Formula	Space group	System	Theory	Remark	Result	measured
D0a Cu3Al(100) surface	-	8.5 Å thick film	PBE+D4	doubtful: it includes the strain energy of another functional's geometry	surface energy γ 1.91 J/m2	-
Ir2PtNiSi4	Pm	-	MACE-MPA-0 (machine-learned potential)	-	formation energy from the elements -0.65 eV per atom	-
tetragonal Ta2NbC3(110) surface	I4/mmm, #139	6.7 Å thick film	PET-OMat-S (machine-learned potential)	-	surface energy γ 1.21 J/m2	-
Ga3AlN4	P3m1	C substituting for N (site 3 of 4), 1 in 16	PBEsol	doubtful: it includes the strain energy of another functional's geometry	energy of substitution 4.46 eV	-
ZrMoSe4	Cm	-	PBE+D3(BJ)	-	volume per atom 21.4 Å3/atom	-
hexagonal zirconium mononitride(10-10) surface	P6_3/mmc, #194	11.0 Å thick film	PBEsol	-	surface energy γ 2.39 J/m2	-
tetragonal CaMoS2Cl(100) surface	I-4m2, #119	3.8 Å thick film	LDA	-	density of electronic states g(E) within roughly 0.2 eV on either side of the Fermi level 0.880 states/eV per atom	-
W3Re	Pm-3n	-	rSCAN	doubtful	density of electronic states g(E) within roughly 0.4 eV on either side of the Fermi level 0.678 states/eV per atom	-
2H-tungsten disulphide	-	two-dimensional (2D) nanosheet, 2-layer-thick film	vdW-DF2	-	me* 0.35 m_e	-
orthorhombic VTiO4	Cmmm, #65	-	PET-OMat-S (machine-learned potential)	-	volume per atom 10.5 Å3/atom	-
rhombohedral Cd5SeTe4	R3m, #160	-	PBEsol	-	elastic tensor component C13 30.12 GPa; elastic tensor component C33 71.46 GPa; elastic tensor component C44 12.71 GPa; Poisson's ratio (Hill) 0.349; longitudinal wave speed cL in a polycrystal 3.288 km s⁻¹; isotropic aggregate VS 1.582 km s⁻¹	-
CsCl-type YIr(110) surface	-	14.3 Å thick film	LDA	doubtful: it includes the strain energy of another functional's geometry	surface energy γ 1.96 J/m2	-
Al2AsSb	P-4m2	(100) surface, 14.8 Å film	PBE	-	ionization potential 4.86 eV	-
wurtzite AlN	P63mc	(10-10) surface, 5.4 Å film	PBEsol+D3(BJ)	-	EA 3.22 eV	AlN (wurtzite, P63mc): electron affinity 1.9 eV (298 K)
In2TeSe	-	substitutional P impurity at the Te site in a sheet, x_P = 25%	HSEsol	-	computed maximum gap around the Fermi energy 0.899 eV; computed E_LUMO − E_HOMO 0.619 eV; total magnetic moment per cell 1 μB; maximum spin magnetic moment on a single atom 0.250 μB	-
Sn3Ge2Si	P3m1	Sb substituting for Si, 1 in 4	LAK	doubtful: it includes the strain energy of another functional's geometry	energy of substitution 0.04 eV	-
tetragonal YSc2InN4	I4/mmm, #139	substitutional Pb impurity at the Sc site, on 1 of 8 sublattice sites	r²SCAN+rVV10	doubtful: the moment doesn't fit the electron count, so bands are partly filled on this k-mesh	computed maximum gap around the Fermi energy 0.298 eV; computed E_LUMO − E_HOMO 0.000 eV	-
MgCdTe2	P3m1	S substituting for Te (site 4 of 6), 1 in 18	r2SCAN	-	lattice parameter a 4.576 angstrom; unit cell dimension c 22.41 angstrom; mean dopant-site bond length (CN = 4) 2.574 angstrom; change in average atomic volume -1.881 %	-
rhombohedral CrMnTe2(11-20) surface	R3m, #160	4.4 Å thick film	PBEsol	doubtful: it includes the strain energy of another functional's geometry	surface energy γ 0.34 J/m2	-
orthorhombic LaWB4	Cmmm, #65	-	r2SCAN	-	formation energy from the elements -0.49 eV per atom	-
monoclinic V2WO8	P2, #3	-	LDA	-	me* 0.64 m_e	-
L12 Ni3Mn	Pm-3m	(111) surface, 8.1 Å film	PBEsol	-	density of electronic states g(E) within roughly 0.2 eV on either side of the Fermi level 1.161 states/eV per atom; near-EF spin polarization -19.39 %; maximum spin magnetic moment on a single atom 3.420 μB	-
trigonal WMoN2	P3m1, #156	-	LDA	-	density of electronic states g(E) within roughly 0.4 eV on either side of the Fermi level 0.362 states/eV per atom	-
monoclinic Al4N3F3(100) surface	C2, #5	4.1 Å thick film	PBE0@PBE	-	computed band gap 2.41 eV	-
2H-gallium antimonide	-	-	MACE-MPA-0+D3(BJ) (machine-learned potential)	-	volume per atom 28.6 Å3/atom	-
orthorhombic AlBN2(010) surface	Pmc2_1, #26	5.0 Å thick film	PBEsol	-	average nearest-neighbour interatomic distance 1.635 angstrom; distance between the top and bottom atomic planes of the slab 3.161 angstrom; minimum interatomic distance 1.564 angstrom	-
orthorhombic TiF2Br2	Cmmm, #65	-	PBE+D3(BJ)	-	computed band gap 0.56 eV	-
hexagonal TaMoS2Se2	P-6m2, #187	neutral antisite Se on the Mo sublattice, 24-atom supercell	PBE+D3(BJ)	-	density of electronic states g(E) within roughly 0.4 eV on either side of the Fermi level 0.519 states/eV per atom	-
MgCu2-type CaAl2	-	neutral antisite Al on the Ca sublattice, 24-atom supercell, Al-rich conditions	LDA	-	formation energy E_f 0.60 eV	-
tetragonal CoAgCu2(110) surface	P4/mmm, #123	7.6 Å thick film	PBE	-	average nearest-neighbour interatomic distance 2.500 angstrom; distance between the top and bottom atomic planes of the slab 6.233 angstrom; minimum interatomic distance 2.399 angstrom	-
monoclinic SnPbSi4Ge6	Pm, #6	-	PBEsol	doubtful: it includes the strain energy of another functional's geometry	formation energy from the elements 0.10 eV per atom	-
orthorhombic Cd3MnTe4	Pmm2, #25	substitutional I impurity at the Te site (next to 3 Cd and 1 Mn), on 1 of 16 sublattice sites	PBEsol	doubtful	total magnetic moment per cell 0.086 μB; maximum spin magnetic moment on a single atom 4.011 μB	-